DFT results

crystal; system; theory; remark; most negative segregation energy among the sites, from the most stable site in bulk Cu (negative = attractive) [eV]
Co at the Σ9 (221)[1-10] symmetric tilt grain boundary in fcc Cu; 1.3 solute atoms per nm²; RPBE; "the same calculation in r2SCAN missed its lab check; the solute's site lies off the boundary plane"; 0.00